{"formula": "KBa₄Sb₃O", "sg": "#140", "case": "neutral native oxygen interstitial, supercell size: 36 atoms", "xc": "DFT-r2SCAN", "maximum displacement of a host atom from its unrelaxed position [Å]": 0.271}
{"formula": "wurtzite GaAs(11-20) slab", "case": "10.1 Å slab", "xc": "DFT-r2SCAN", "remark": "doubtful: it includes the strain energy of another functional's geometry", "surface energy per unit area [J/m2]": 0.6, "experiment": "GaAs (F-43m): surface energy 0.76 J/m² (single crystal, (110) face, double cantilever beam)"}
{"formula": "antifluorite Li₂S(110) slab", "case": "4.0 Å slab", "xc": "DFT-PBEsol", "surface energy per unit area [J/m2]": 0.5}
{"formula": "corundum-type Ga₂O₃(0001) slab", "case": "9.1 Å slab", "xc": "DFT-PBE", "surface energy per unit area [J/m2]": 0.9}
{"formula": "ordered CuIn₀.₅Al₀.₅S₂", "sg": "#82", "case": "lead dopant on a copper site (site 1 of 2), on 1 of 8 sublattice sites", "xc": "DFT-PBE", "unit cell dimension a [Å]": 5.537, "unit-cell edge length c [Å]": 11.18, "mean dopant–neighbour distance over the 4 closest atoms [Å]": 2.793, "ΔV_atom/V_atom [%]": 5.474}
{"formula": "Si₂C", "sg": "#20", "xc": "DFT-PBE", "ΔHf [eV atom⁻¹]": 0.4}
{"formula": "ordered NbMoSe₁.₅S₁.₅", "sg": "#6", "xc": "rVV10", "electronic DOS in a window of about ±0.4 eV centered on the Fermi energy [states/eV per atom]": 0.415}
{"formula": "MnCoCuAl", "sg": "P4mm", "xc": "DFT-PBE", "remark": "not the ground state", "bulk modulus B0 [GPa]": 141}
{"formula": "AlN(11-20) slab", "case": "6.3 Å slab", "xc": "SCAN", "VBM depth below vacuum [eV]": 6.1, "experiment": "AlN (P63mc): ionisation energy 9.5 eV (air-exposed epitaxial film, unchanged after sputter and anneal, synchrotron ARUPS)"}
{"formula": "RbReN₂F₂", "sg": "#15", "xc": "PET-MAD-S 1.6 (machine-learned potential)", "bulk modulus B0 [GPa]": 37}
{"formula": "ordered In₀.₅Ga₀.₅S₀.₅Te₀.₅(100) slab", "sg": "#31", "case": "6.1 Å slab", "xc": "DFT (LDA)", "CBM depth below vacuum [eV]": 5.0}
{"formula": "CsTiI₃", "sg": "#221", "xc": "DFT-PBEsol", "cell volume per atom [A^3/atom]": 37}